When the inversion domain boundary of Holt's type on (10-10) in ZnS [P6<sub>3</sub>mc, no. 186] (after a lateral shift from the ideal structure) is calculated with PBEsol on r²SCAN geometries (remark: not checked against measurements), the fault energy per unit area is 2148 mJ/m².

When the gas-phase reaction SnCl4 + H2O → SnCl3(OH) + HCl is calculated with PBE0-D3(BJ) (remark: not checked against measurements), the heat of reaction at 298 K (ΔH, negative if exothermic) is 58.7 kJ/mol and the ΔS<sub>rxn</sub> at 298 K and 1 bar is 28 J/(mol K).

We ran RPBE//r²SCAN+rVV10 on the reaction Si (adatom) + Sb (top layer) → Si (top layer) + Sb (adatom) (incorporation of an adatom) on clean Sb-terminated Si(001)-(2×1) (cell cross-section 2.36 nm² parallel to the surface) (remark: not checked against measurements; includes a rearrangement of the surface; its electronic state is in doubt) and found that its ΔE of incorporation (negative = energetically favorable) is -0.46 eV.

When the step c-[CH(SiI<sub>2</sub>)CHCHCHCH](ad) → c-[CH(SiI)CHCHCHCH](ad) + I(ad) on the Si-terminated (011) facet of IrSi (b < a < c) is calculated with rev-vdW-DF2, the breaking I-Si bond distance at the TS is 3.13 Å, the modulus of the imaginary harmonic frequency of the transition structure on a rigid slab is 24 1/cm, the transition-state net Bader charge of the adsorbate is -0.69 e and the ZPE(TS) − ZPE(reactant state) is -0.01 eV.

When oxygen vacancy in amorphous indium–gallium oxide (In:Ga atomic ratio 2:1) (sample-averaged) is calculated with HSE06 (remark: a learned potential made the glass; not checked against measurements; the RPA puts such levels lower in energy; some of its traps are shallow in r2SCAN, and may ionise in a larger cell), the E<sub>CBM</sub> − ε(+2/0), each charge state in its own ground-state site is -0.51 eV.

We ran r2SCAN on an O atom (bonded to 1 In and 3 Zn; 3.02 Å from the defect) at interstitial H (charge -1; as H on metal; nearest metals Ga at 1.6 Å, In at 2.5 Å, In at 2.5 Å, Zn at 2.6 Å and Ga at 2.6 Å) in a-InGaZnO<sub>4</sub> (low density, 5.53 g/cc) (remark: not checked against measurements; a learned potential made the glass; usually not the lowest form at this charge; without the cell's charged background, about 0.2 eV higher per unit of positive charge; with the core hole its sign may differ) and found that its initial-state ΔBE(O 1s) vs. the O mean in the defect-free film is 0.54 eV and its initial-state O 1s core-level binding energy shift relative to the same atom in the defect-free structure is -0.02 eV.

When the gas-phase reaction Hf(NMe2)4 → HfH(NMe2)3 + MeN=CH2 is calculated with ωB97M(2)//PBE0-D3(BJ) (remark: not checked against measurements), the heat of reaction at 298 K (ΔH, negative if exothermic) is 190.0 kJ/mol.

We ran transition-state theory on rev-vdW-DF2//r²SCAN+rVV10 on the reaction NH2* + aniline → NHPh* + NH3 on AlN(0001) surface terminated by NH<sub>2</sub> on three quarters of the top Al and by NH<sub>3</sub> on the remaining quarter (1.00 nm² slab cell, gas phase at 10 Pa) (remark: this method missed its lab check on sticking probabilities; a higher saddle may lie on the way; the polar slab has an unscreened field; the saddle may be that of another motion) and found that its Arrhenius activation energy referenced to the adsorbed state at 250 °C is 1.74 eV, its log10[k(250 °C)/s⁻¹] for the adsorbed precursor state reacting is -4.8, its log10 of the rate constant of the reverse reaction in s⁻¹ at 250 °C is 4.2 and its log10 γ (γ = reaction probability per collision) at 250 °C is -17.1.

We ran RPBE//rev-vdW-DF2 on CH2C(O)CHCCHC adsorbed on Ir(111) (remark: the same calculation in rev-vdW-DF2 missed its lab check) and found that its formation energy E<sub>f</sub> with respect to gaseous CH<sub>4</sub>, H<sub>2</sub>O and H<sub>2</sub> is 8.51 eV.

We ran transition-state theory with Eckart tunneling on PBE0-D3(BJ)//ωB97X-D3(BJ) on the gas-phase reaction MoH2Cp2 + Si(OH)(OSiH3)3 → MoH(OSi(OSiH3)3)Cp2 + H2 (second reactant: a molecular model of a lone silanol; surface modeled: silica) (remark: not checked against measurements) and found that its common logarithm of the high-pressure limiting rate coefficient in cm³ molecule⁻¹ s⁻¹ at 100 °C is -37.7, its common logarithm of the high-pressure limiting rate coefficient in cm³ molecule⁻¹ s⁻¹ at 200 °C is -33.2, its common logarithm of the high-pressure limiting rate coefficient in cm³ molecule⁻¹ s⁻¹ at 300 °C is -30.2 and its common logarithm of the high-pressure limiting rate coefficient in cm³ molecule⁻¹ s⁻¹ at 400 °C is -28.1.

We ran binary-encounter-Bethe (BEB) theory on Hartree-Fock orbitals with an ωB97M-V threshold on gaseous Ir(PF3)4 (name: tetrakis(trifluorophosphine)iridium) (remark: not checked against measurements; Hartree-Fock's electronic state may differ from DFT's) and found that its maximum total ionisation cross section by electron impact is 23.8 Å² and its energy of the electron-impact ionisation cross-section maximum is 110 eV.

We ran RPBE on r²SCAN geometries on an excess Cu atom in non-crystalline Mo<sub>2</sub>C (initially placed in the largest voids and relaxed, averaged over sites) (remark: the same calculation in r2SCAN missed its lab check; a learned potential made the glass; single hops understate the barrier to diffusion) and found that its smallest single-jump activation barrier is 1.34 eV and its E<sub>sol</sub>(TS) of the lowest-barrier hop, ref. bulk Cu is 2.61 eV.

When a Ge-on-B substitution (Ge<sub>B</sub>) in BN [F-43m, no. 216] is calculated with r2SCAN, the number of unpaired electrons in the +1 charge state is 0.0 and the number of unpaired electrons in the 0 charge state is 1.

We ran r²SCAN+rVV10 on atomic N adsorbed on fluorinated α-Al2O3(0001), with 15.3 bridging F per nm² (coverage 0.73 per nm²) and found that its Bader net charge on the adsorbed molecule or its fragments is 0.01 e, its ΔE<sub>vac</sub> on adsorption is 0.01 eV and its size of the Hirshfeld-partitioned spin moment on the adsorbed species is 2.95 μ_B.

When CH<sub>3</sub>N(CH)CH<sub>3</sub>* → CH<sub>3</sub>N(C)CH<sub>3</sub>* + H* on Co(0001) is calculated with RPBE//rev-vdW-DF2 (remark: not checked against measurements), the reaction energy E<sub>rxn</sub>, non-interacting separate adsorbates is -0.93 eV.

When a Ni atom (bonded to 4 C, and to Al and 2 Ru of the surface) of intact adsorbed NiCp2 on bare RuAl(110) (coverage 1.00 per nm²) is calculated with r²SCAN on r²SCAN+rVV10 geometries (remark: partly dissociated, with a bond stretched by over 18%), the Bader effective charge of nickel in the ground state is 0.06 e, the Bader atomic charge q(Ni) in the core-hole final state, hole charge counted is 0.23 e and the Bader electrons gained by the adsorbate upon core-hole creation (overestimates the charge transfer) is 0.82.

When a Ga atom (bonded to 6 O at 1.91 to 2.16 Å) in amorphous multicomponent oxide with In, Ga and Zn cations in a mole ratio of 1:4:1 (quenched, defect-free, sample ID 1) is calculated with r2SCAN (remark: such values missed their lab check; a learned potential made the glass), the ⁷¹Ga quadrupolar coupling constant C_Q is -9.3 MHz and the η (EFG) is 0.53.

When the C54 TiSi2(001) / 6.8 F atoms per nm² / C54 TiSi2(001) junction (listed from the bottom up, close-packed rows parallel, with a the shortest axis and c the longest) is calculated with LAK + Landauer transport (remark: the same calculation in r2SCAN missed its lab check on sharp joins of pure metals; an idealized interface; a lower structure may exist), the specific resistance is 2.60 fΩ m², the mean reflection coefficient for electrons is 58.5 % and the Landauer conductance divided by cross-sectional area is 0.2253 ×10¹⁵ S/m².

When the reaction WBr4* → WBr3* + Br* on Si-terminated tetragonal WSi2(112) is calculated with harmonic transition-state theory on rev-vdW-DF2 (remark: this method missed its lab check on barriers; the surface itself rearranges; the saddle has no imaginary mode on a rigid slab; the saddle is mainly another motion than the bond's breaking; further bonds break past the saddle), the 200 °C forward rate constant, log10(k/s⁻¹) is 12.0, the 300 °C forward rate constant, log10(k/s⁻¹) is 12.0 and the 400 °C forward rate constant, log10(k/s⁻¹) is 12.1.

When the vacancy–H complex (V<sub>Si</sub>–H<sub>i</sub>) in 4H-SiC [P6<sub>3</sub>mc, no. 186] (4H polytype, charge -3, on the Si site with 4 C at 1.88 to 1.89 Å, atom: C with 1 H at 1.10 Å and 3 Si at 1.85 to 1.87 Å, 1.1 Å from the defect) is calculated with r²SCAN ΔSCF (remark: such values missed their lab check; it made C-H's shift too negative), the C 1s core-level shift relative to the same site in the perfect crystal is -1.33 eV and the C 1s binding energy minus its site-averaged value in the defect-free lattice is -1.36 eV.

We ran r²SCAN+rVV10 on lone hafnium atom on a free-standing one-layer InSe membrane with one missing Se atom in the top face (in its adsorbed configuration, reached from the upper face) (remark: this method missed its lab check; the atom pulls one of the sheet's from its place) and found that its height relative to the layer mid-plane (negative below) is 3.14 Å.

When AlBr<sub>2</sub>Cl_ad → AlBrCl_ad + Br_ad on Al-terminated γ-TiAl (110) is calculated with harmonic transition-state theory on rev-vdW-DF2 (remark: this method missed its lab check on barriers), the 200 °C forward rate constant, log10(k/s⁻¹) is 11.3, the 300 °C forward rate constant, log10(k/s⁻¹) is 11.6, the 400 °C forward rate constant, log10(k/s⁻¹) is 11.7, the log₁₀(k_−1/s⁻¹), reverse step, per site with θ = 1 for each reacting adsorbate, T = 300 °C is 11.7 and the common logarithm of the reaction probability per molecule striking the surface from the gas at 300 °C is 0.0.

When the gas-phase reaction SiH(CH<sub>3</sub>)<sub>3</sub> + HCOOH → Si(CH<sub>3</sub>)<sub>3</sub>(OCHO) + H<sub>2</sub> is calculated with transition-state theory with Eckart tunneling on PBE0-D3(BJ)//ωB97X-D3(BJ) (remark: the same calculation in ωB97M-V missed its lab check on rates), the common logarithm of the high-pressure limiting rate coefficient in cm³ molecule⁻¹ s⁻¹ at 100 °C is -29.4, the common logarithm of the high-pressure limiting rate coefficient in cm³ molecule⁻¹ s⁻¹ at 200 °C is -26.3, the common logarithm of the high-pressure limiting rate coefficient in cm³ molecule⁻¹ s⁻¹ at 300 °C is -24.2 and the common logarithm of the high-pressure limiting rate coefficient in cm³ molecule⁻¹ s⁻¹ at 400 °C is -22.7.

When the H–N complex (H<sub>i</sub>–N<sub>i</sub>) in monoclinic HfO<sub>2</sub> [P2<sub>1</sub>/c, no. 14] (spin-1/2 center with charge +1 and roughly C1 symmetry) is calculated with PBEsol on HSE06 geometries (remark: this charge is never the stable one), the spin population summed over all H atoms is 0.04 electrons, the spin population summed over all Hf atoms is 0.01 electrons, the spin population summed over all N atoms is 0.55 electrons and the spin population summed over all O atoms is 0.40 electrons.